r2SCAN+rVV10 run on SrI2 (strontium diiodide) (#61) finished: electron mass (along c) = 0.97 m_e, electron mass (along b) = 1.1 m_e, electron mass (along a) = 3.6 m_e
DFT-HSE06 run on C11H12Cl2 (#2) finished: theoretical band gap = 5.17 eV
r2SCAN with spin–orbit coupling run on CaHg(CO3)2 (#148) finished: valence spin splitting = 0.00 meV, valence spin splitting coefficient α = 0.00 eV Å, conduction spin splitting = 0.00 meV, conduction spin splitting coefficient α = 0.00 eV Å
DFT-r2SCAN run on HfZr2Ni4As4 (#6) finished: mean Bader charge (Hf) = 1.69 e, mean Bader charge (Zr) = 1.58 e, mean Bader charge (Ni) = -0.21 e, mean Bader charge (As) = -1.00 e
DFT-r2SCAN run on TiTaNb2 (#123) finished: electrons per atom (filled shells, Ti 3d) = 2.8, band centre from the Fermi level (filled shells, Ti 3d) = -1.23 eV, electrons per atom (filled shells, Ta 5d) = 4.0, band centre from the Fermi level (filled shells, Ta 5d) = -1.64 eV, electrons per atom (filled shells, Nb 4d) = 4.4, band centre from the Fermi level (filled shells, Nb 4d) = -1.65 eV
r2SCAN+rVV10 run on CsRbKI3 (#11) finished: field gradient Vzz (Cs) = 0.183 ×10²¹ V/m², field gradient's asymmetry (Cs) = 0.35, quadrupole coupling size (Cs) = 0.015 MHz, highest NQR line (Cs) = 0.003 MHz, field gradient Vzz (Rb) = -1.71 ×10²¹ V/m², field gradient's asymmetry (Rb) = 0.25
r2SCAN+rVV10 run on InPSe2S2 (#1) finished: shear modulus = 13.4 GPa, Young's modulus = 34.1 GPa, Poisson ratio = 0.27, density = 3.93 g/cm³, hydrostatic bulk modulus = 24.4 GPa, universal anisotropy index = 2.3
r2SCAN+rVV10 run on ScOF (scandium oxide fluoride) (#59) finished: field gradient Vzz (Sc) = 3.06 ×10²¹ V/m², field gradient's asymmetry (Sc) = 0.30, quadrupole coupling size (Sc) = 16.3 MHz, highest NQR line (Sc) = 3.46 MHz, field gradient Vzz (O) = 0.82 ×10²¹ V/m², field gradient's asymmetry (O) = 0.89